gas-phase dissociative electron attachment e⁻ + ZrCl(OMe)3 → ZrCl(OMe)2 + OCH3⁻ by ωB97M-V//ωB97X-D3(BJ) (remark: not checked against measurements) → thermochemical threshold energy at 0 K 3.38 eV
the gas-phase ion-pair formation e⁻ + AlH2(PH3) → AlH(PH3)⁺ + H⁻ + e⁻ by PBE0-D3(BJ)//ωB97X-D3(BJ) (remark: not checked against measurements) → thermochemical threshold energy at 0 K 8.69 eV
loss of F⁻ from TiF₄(AsH₃) on gas-phase electron attachment to leave neutral TiF₃(AsH₃) by B2GP-PLYP-D3(BJ)//ωB97X-D3(BJ) (remark: not checked against measurements) → thermochemical threshold energy at 0 K 2.17 eV
gas-phase dissociative electron attachment e⁻ + RuCpH(CO) → RuCp(CO) + H⁻ by r2SCAN-D4//ωB97X-D3(BJ) (remark: not checked against measurements) → thermochemical threshold energy at 0 K 2.31 eV
the gas-phase dissociative electron attachment e⁻ + CuCl(thf) → CuCl⁻ + THF, thf: tetrahydrofuran by ωB97M-V//ωB97X-D3(BJ) (remark: not checked against measurements) → thermochemical threshold energy at 0 K 0.12 eV
gas-phase dissociative electron attachment e⁻ + Si(nBu)F2 → SiF2 + nBu⁻ by PBE0-D3(BJ)//ωB97X-D3(BJ) (remark: not checked against measurements) → thermochemical threshold energy at 0 K 1.95 eV
gas-phase ion-pair formation e⁻ + SrCp2 → SrCp⁺ + Cp⁻ + e⁻ by r2SCAN-D4//ωB97X-D3(BJ) (remark: not checked against measurements) → thermochemical threshold energy at 0 K 6.82 eV
gas-phase dissociative electron attachment e⁻ + iPr-fmd → (CH3)2CHNCNCH(CH3)2 + H⁻, parent molecule: the neutral radical of the N,N'-diisopropylformamidinato ligand by B2GP-PLYP-D3(BJ)//ωB97X-D3(BJ) (remark: not checked against measurements) → thermochemical threshold energy at 0 K 0.71 eV
gas-phase dissociative electron attachment e⁻ + ReO2Me → Re(O)Me⁻ + O by ωB97M-V//ωB97X-D3(BJ) (remark: not checked against measurements; a ground state's spin is unsure) → thermochemical threshold energy at 0 K 5.60 eV
the gas-phase ion-pair formation e⁻ + NbMe5 → NbMe4⁺ + CH3⁻ + e⁻ by PBE0-D3(BJ)//ωB97X-D3(BJ) (remark: not checked against measurements) → thermochemical threshold energy at 0 K 8.02 eV
ion-pair dissociation of gaseous OF into O⁺ and F⁻ by electron impact by r2SCAN-D4//ωB97X-D3(BJ) (remark: not checked against measurements) → thermochemical threshold energy at 0 K 12.85 eV
the gas-phase dissociative electron attachment e⁻ + GaMe2(O2CH) → GaMe2 + O2CH⁻ by PBE0-D3(BJ)//ωB97X-D3(BJ) (remark: not checked against measurements) → thermochemical threshold energy at 0 K 1.54 eV
gas-phase ion-pair formation e⁻ + SiMe(NH2) → SiMe⁺ + NH2⁻ + e⁻ by r2SCAN-D4//ωB97X-D3(BJ) (remark: not checked against measurements) → thermochemical threshold energy at 0 K 10.96 eV
loss of H⁻ from CoH(CO) on gas-phase electron attachment to leave neutral Co(CO) by PBE0-D3(BJ)//ωB97X-D3(BJ) (remark: not checked against measurements) → thermochemical threshold energy at 0 K 2.41 eV
gas-phase reaction e + SiCl(OSiH₃) → SiCl + SiH₃O⁺ + 2e with rearrangement of the cation by CCSD(T)//ωB97X-D3(BJ) (remark: not checked against measurements) → thermochemical threshold energy at 0 K 11.68 eV
HfCl₂(O₂CH) + Cl⁺ + 2e⁻ channel in the electron ionization of gas-phase HfCl₃(O₂CH) by r2SCAN-D4//ωB97X-D3(BJ) (remark: not checked against measurements) → thermochemical threshold energy at 0 K 18.23 eV